Simulation summary

When Th2Ni17-type Y2Zn17 is calculated with DFT-r2SCAN, the orbital-resolved DOS at E_F for Y 4d (eV⁻¹ per Y atom) is 0.75 and the orbital-resolved DOS at E_F for Zn 3d (eV⁻¹ per Zn atom) is 0.006.